First-principles data

1. Na3Li3Sb2 [P-6m2]: BLYP+D3(BJ) (remark: doubtful: the cell and its end members may not have kept one structure) Na3Sb–Li3Sb mixing energy (P63/mmc endmembers as reference) 72.46 meV atom⁻¹